Computed values

With GFN1-xTB (tight binding), we obtain for Ge5Si (space group P2/m) a volume of 23.9 Å³/atom.
Calculations on ordered Sn0.625Ge0.375 (space group P-43m, no. 215) with MACE-MPA-0 (machine-learned potential) yield a formation energy of 0.04 eV/atom.
Calculations on Cd3HgZnSe5 (space group Cm) (Cm order with 67% unlike pairs) with DFT (PBEsol) yield a formation energy of -0.51 eV/atom.
Calculations on ordered MoSSe0.5Te0.5 (space group P3m1, no. 156) (-2% strain applied along the [11-20] axis) with PBE+D3(BJ) yield an energy relative to the unstrained cell of 4.979 meV/atom and a uniaxial stress, positive in tension of -4.052 GPa.
With MACE-MPA-0 (machine-learned potential), we obtain for La5O9Y (space group Cm, no. 8) ((010) in-plane biaxial strain of -3.6%) a volume of 15.6 Å³/atom.
With DFT-LDA, we obtain for KLaO6Ti2 (space group P4/mmm, no. 123) a lattice constant a of 3.852 Å, a lattice constant c of 7.747 Å, a density of 5.342 g/cm³ and a mean distance to the nearest neighbour of 2.074 Å.
Calculations on As3H2NaO9 (space group P-1, no. 2) with HSE06@PBE yield a theoretical smallest direct gap of 4.983 eV.
Calculations on beta-GaSe ((0001) in-plane biaxial strain of -2.4%) with CHGNet 0.3.0+D3(BJ) (machine-learned potential) yield an energy relative to the unstrained cell of 7.132 meV/atom and a mean in-plane stress, positive in tension of -1.722 GPa.
With DFT (PBE), we obtain for Zn6S3SeTe2 (space group P3m1) a hole mass (harmonic mean over directions) of 0.316 m_e.
With DFT-LDA, we obtain for Ge2Ir7Si2 (space group P3m1, no. 156) a density of 15.90 g/cm³, a mean distance to the nearest neighbour of 2.428 Å, a lattice constant a of 4.046 Å, a lattice constant c of 11.40 Å and a mean distance from the Ir site to its first shell of neighbours of 2.736 Å.
With B3LYP, we obtain for Ga4N6ScY (space group Cm, no. 8) ((100)-plane biaxial strain: +1.6%, cell clamped out of plane) a theoretical band gap of 4.11 eV.
With MACE-MPA-0 (machine-learned potential), we obtain for CoNi2Pd (space group Cmmm, no. 65) a lowest optical phonon at the zone centre (negative if imaginary) of 101.3 cm⁻¹.